First-principles data

Within r2SCAN meta-GGA, Pt2Pd3Mn3 in Cmmm is found to have a total magnetic moment per atom of 0.5 μ_B/atom.

UYS4 in C2/m was studied in r2SCAN+rVV10, where its total magnetic moment per atom equals 0.0 μ_B/atom.

Within r2SCAN meta-GGA, Cu6OF11 in P1 is found to have a total magnetic moment per atom of 0.1 μ_B/atom.

Y2P in Pnma was studied in r2SCAN meta-GGA, where its total magnetic moment per atom equals 0.0 μ_B/atom.

MnNaCsBr4 in P2_1/m was studied in r2SCAN+U+rVV10, where its total magnetic moment per atom equals 0.0 μ_B/atom.

Np3K4RbO12 in I4/mmm was studied in r2SCAN+U, where its total magnetic moment per atom equals 0.0 μ_B/atom.

VLi6At8 in Fm-3m was studied in r2SCAN+rVV10, where its total magnetic moment per atom equals 0.0 μ_B/atom.

Ce5P4S in Immm was studied in r2SCAN meta-GGA, where its total magnetic moment per atom equals 0.5 μ_B/atom.

ordered Ta0.5Nb0.5Sn2 in I4/mcm was studied in r2SCAN meta-GGA, where its total magnetic moment per atom equals 0.1 μ_B/atom.

Within r2SCAN meta-GGA, AlCoLa in Pnma is found to have a total magnetic moment per atom of 0.0 μ_B/atom.

Np2RbS4 in P2/m was studied in r2SCAN+rVV10, where its total magnetic moment per atom equals 1.0 μ_B/atom.

CaYIr6B4 in Pmmm was studied in r2SCAN meta-GGA, where its total magnetic moment per atom equals 0.0 μ_B/atom.

Within r2SCAN meta-GGA, NpBa2Cs2O6 in C2/m is found to have a total magnetic moment per atom of 0.1 μ_B/atom.

Within r2SCAN meta-GGA, PtRhNi4 in P4/mmm is found to have a total magnetic moment per atom of 0.7 μ_B/atom.

Within r2SCAN+U, PaCr2NiO8 in I-4m2 is found to have a total magnetic moment per atom of 0.1 μ_B/atom.

RuCoAs4 in P2/m was studied in r2SCAN meta-GGA, where its total magnetic moment per atom equals 0.0 μ_B/atom.

SrEu2P2O8 in R-3m was studied in r2SCAN meta-GGA, where its total magnetic moment per atom equals 1.1 μ_B/atom.

Within r2SCAN+U, CrMgF5 in Immm is found to have a total magnetic moment per atom of 0.0 μ_B/atom.

Within r2SCAN+U, Fe4BaO7 in P6_3/m is found to have a total magnetic moment per atom of 0.0 μ_B/atom.

Rb8O2Cl3 in C2/m was studied in r2SCAN+rVV10, where its total magnetic moment per atom equals 0.1 μ_B/atom.

Within r2SCAN meta-GGA, PtCoVNb in Pmmm is found to have a total magnetic moment per atom of 0.0 μ_B/atom.

Within r2SCAN meta-GGA, Cu3PdNi2 in R-3m is found to have a total magnetic moment per atom of 0.2 μ_B/atom.

Within r2SCAN meta-GGA, Mn5V3Hf4 in Amm2 is found to have a total magnetic moment per atom of 0.4 μ_B/atom.

ordered W0.5Mo0.5Ni7 in P4/mmm was studied in r2SCAN meta-GGA, where its total magnetic moment per atom equals 0.2 μ_B/atom.

PtCuCl6 in C2/m was studied in r2SCAN+rVV10, where its total magnetic moment per atom equals 0.0 μ_B/atom.

KCu4F8 in C2/m was studied in r2SCAN+U, where its total magnetic moment per atom equals 0.2 μ_B/atom.

PdY4Si3 in Pmm2 was studied in r2SCAN meta-GGA, where its total magnetic moment per atom equals 0.0 μ_B/atom.

Within r2SCAN meta-GGA, GaMoRu2 in Fm-3m is found to have a total magnetic moment per atom of 0.0 μ_B/atom.

Within r2SCAN meta-GGA, HgMn4PaS8 in R3m is found to have a total magnetic moment per atom of 0.6 μ_B/atom.

Within r2SCAN meta-GGA, LaSc2Co9 in R-3m is found to have a total magnetic moment per atom of 1.0 μ_B/atom.

Within r2SCAN+rVV10, PaScRb2S4 in P2/m is found to have a total magnetic moment per atom of 0.0 μ_B/atom.

Within r2SCAN meta-GGA, Cr2InNa3Se6 in C2/m is found to have a total magnetic moment per atom of 0.5 μ_B/atom.